First-principles data

With MACE-MPA-0+D3(BJ) (machine-learned potential), we obtain for LaYO$_{2}$I$_{2}$ in Imma a bulk modulus of 32 GPa.
With GGA-PBE, we obtain for a sheet of rhombohedral molybdenum diselenide (1-layer) an ionization potential of 5.31 eV.